Crystal	Symmetry	Method	Remark	Result
titanium silicide TiSi	P21/m, #11	MS-PBEl	-	density of states within about 0.4 eV of the Fermi level 0.442 states/eV per atom
LaEuPo2	P4/mmm, #123	PBEsol+SOC	-	density of states within about 0.4 eV of the Fermi level 1.082 states/eV per atom; largest spin moment on one atom 6.590 μB; largest orbital moment on one atom, in size 0.120 μB
La2Zn2AsP	C2/m, #12	r2SCAN meta-GGA	-	density of states within about 0.4 eV of the Fermi level 0.366 states/eV per atom; highest zone-centre vibration of the computed cell 321.5 cm⁻¹; energy of mixing from LaZnAs and LaZnP in the P63/mmc structure 3.252 meV/atom
Ti-Nb-Pd compound Ti2NbPd	Cmmm, #65	r2SCAN+rVV10	-	density of states within about 0.4 eV of the Fermi level 0.931 states/eV per atom
Y-Rh-Ni compound YRhNi2	C2/m, #12	HSE12	doubtful: it relaxed to a cell whose proportions differ from the given one's by over 8%	density of states within about 0.4 eV of the Fermi level 0.233 states/eV per atom; spin polarisation near the Fermi level -28.81 %; largest spin moment on one atom 0.860 μB
Ni3SeO5	R3	TASK	-	density of states within about 0.4 eV of the Fermi level 0.593 states/eV per atom; spin polarisation near the Fermi level -79.77 %; largest spin moment on one atom 1.570 μB
iron cobalt nickel silicide Fe6Co2NiSi3	Imm2, #44	optB88-vdW	-	density of states within about 0.4 eV of the Fermi level 0.684 states/eV per atom; spin polarisation near the Fermi level -19.60 %; largest spin moment on one atom 2.568 μB
iron cobalt aluminum silicide Fe4Co2Al3Si3	Imm2, #44	TM	-	density of states within about 0.4 eV of the Fermi level 0.265 states/eV per atom